formula  case  theory  remark  result
the gas-phase ligand exchange Ti(CH3)Cl3 + Si2H6 → TiHCl3 + CH3SiH2SiH3  -  CCSD(T)//ωB97X-D3(BJ)  not checked against measurements; its basis overbinds saddles with such heavy atoms, so the barrier is probably too low  activation enthalpy at 298 K (from separated reactants, singlet path) 111.7 kJ/mol
pristine α-Al2O3(0001)  C atom (bonded to 2 F and C, and to O of the surface) of intact adsorbed hexafluorobutadiene, areal coverage of 0.73 per square nanometer  r²SCAN+rVV10  -  shortest bond length C-F 1.33 Å; longest bond length C-F 1.36 Å; bond length C-C 1.51 Å; bond length C-O (to the surface) 1.41 Å; height above the adsorbate-free surface's top heavy atom 1.5 Å
Si(100)-(2×1), with one H on each dimer atom  reaction PH3 → PH2* + H* (opening one of the surface's Si-Si bonds), 1.18 nm² cell  ωB97M-V//r²SCAN+rVV10 with a CCSD(T) cluster correction  r2SCAN+rVV10 missed its lab check on barriers  transition-state energy (relative to the separated reactants) 1.52 eV
gas-phase dissociation Ir(hfac)(CO) → Ir(CO) + hfac  hfac: hexafluoroacetylacetonato  r²SCAN-D4//ωB97X-D3(BJ)  not checked against measurements  bond dissociation energy at 0 K 3.90 eV